DFT results

RPBE//rev-vdW-DF2 gives SiH4 on F-precovered Rh(111) (11.9 F/nm²) (slab area 1.01 × 10⁻¹⁴ cm² per cell) (remark: a rough estimate, and no saddle) an adlayer penetration energy, referenced to the gas-phase molecule of 1.01 eV.